With PBEsol on HSE06 geometries, we obtain for interstitial Ru in monoclinic HfO2 (space group P21/c) (charge +3, spin 1/2, about Ci symmetry, nucleus: O with 1 Ru at 2.01 Å and 3 Hf at 2.13 to 2.22 Å, 2.01 Å from the atom with the most spin, mean of 2 alike) an a_iso(¹⁷O) of -1.80 MHz, a uniaxial hyperfine constant b of the oxygen-17 nucleus (A∥ = a + 2b) of -7.15 MHz, a ¹⁷O quadrupolar coupling constant C_Q of -3.94 MHz and an integrated spin magnetization in the atom's Voronoi volume of 0.042 electrons.
With PBEsol on HSE06 geometries, we obtain for a Cr atom occupying a Zn lattice site in wurtzite ZnO (charge +2, spin 1, about C3v symmetry, nucleus: O with 4 Zn at 1.94 to 1.99 Å, 3.79 Å from the atom with the most spin, mean of 6 alike) an a_iso(¹⁷O) of -1.02 MHz, a uniaxial hyperfine constant b of the oxygen-17 nucleus (A∥ = a + 2b) of -0.22 MHz, a ¹⁷O quadrupolar coupling constant C_Q of 0.31 MHz and an integrated spin magnetization in the atom's Voronoi volume of 0.002 electrons.
Calculations on a Zn atom occupying an Al lattice site in alpha-Al2O3 (charge +1, spin 1, about C3 symmetry, nucleus: O with 3 Al at 1.85 to 1.96 Å and 1 Zn at 1.93 Å, 2.71 Å from the atom with the most spin, mean of 3 alike) with r2SCAN on HSE06 geometries (remark: in a test radical the isotropic part was over 25% off the all-electron value) yield an a_iso(¹⁷O) of -13.2 MHz and a uniaxial hyperfine constant b of the oxygen-17 nucleus (A∥ = a + 2b) of -13.7 MHz.
Calculations on interstitial B in alpha-quartz SiO2 (space group P3221) (charge +2, spin 1/2, about C1 symmetry, nucleus: O with 2 Si at 1.61 to 1.62 Å, 3.14 Å from the atom with the most spin) with DD-PBE0 on HSE06 geometries (remark: this charge is never the stable one) yield an a_iso(¹⁷O) of -15.4 MHz, a uniaxial hyperfine constant b of the oxygen-17 nucleus (A∥ = a + 2b) of -2.10 MHz, a ¹⁷O quadrupolar coupling constant C_Q of -5.44 MHz and an integrated spin magnetization in the atom's Voronoi volume of 0.022 electrons.
With r2SCAN on HSE06 geometries, we obtain for Li on Zn's site next to N on O's site in InGaZnO4 (space group P2/m) (Ga and Zn ordered in rows, charge -1, spin 1/2, on the O site with 2 Ga and 2 Zn at a mean 2.03 Å, about Cs symmetry, nucleus: O with 1 Zn at 2.05 Å and 3 In at 2.15 Å, 2.9 Å from the atom with the most spin) (remark: in a test radical the isotropic part was over 25% off the all-electron value) an a_iso(¹⁷O) of -8.42 MHz and a uniaxial hyperfine constant b of the oxygen-17 nucleus (A∥ = a + 2b) of -3.89 MHz.
With DD-PBE0 on HSE06 geometries, we obtain for a F atom occupying an O lattice site paired with a Ga monovacancy in β-Ga2O3 (space group C2/m, #12) (charge 0, spin 1, on the Ga site with 4 O at a mean 1.84 Å and the O site with 3 Ga at a mean 1.91 Å, about C1 symmetry, nucleus: O with 3 Ga at 1.87 to 2.01 Å, 3.18 Å from the atom with the most spin) an a_iso(¹⁷O) of -28.2 MHz, a uniaxial hyperfine constant b of the oxygen-17 nucleus (A∥ = a + 2b) of -40.7 MHz and an integrated spin magnetization in the atom's Voronoi volume of 0.502 electrons.
With r2SCAN on HSE06 geometries, we obtain for interstitial Zr in monoclinic ZrO2 (space group P21/c) (charge +3, spin 1/2, about C1 symmetry, nucleus: O with 4 Zr at 2.04 to 2.33 Å, 4.31 Å from the atom with the most spin) (remark: in a test radical the isotropic part was over 25% off the all-electron value) an a_iso(¹⁷O) of -3.10 MHz and a uniaxial hyperfine constant b of the oxygen-17 nucleus (A∥ = a + 2b) of -3.43 MHz.
Calculations on a Co atom occupying an In lattice site in cubic In2O3 (charge +1, spin 1/2, on the In site with 6 O at a mean 2.18 Å, about S6 symmetry, nucleus: O with 4 In at 2.11 to 2.24 Å, 4.02 Å from the atom with the most spin, mean of 6 alike) with DD-PBE0 on HSE06 geometries yield an a_iso(¹⁷O) of -0.86 MHz, a uniaxial hyperfine constant b of the oxygen-17 nucleus (A∥ = a + 2b) of -0.41 MHz, a ¹⁷O quadrupolar coupling constant C_Q of 1.73 MHz and an integrated spin magnetization in the atom's Voronoi volume of 0.000 electrons.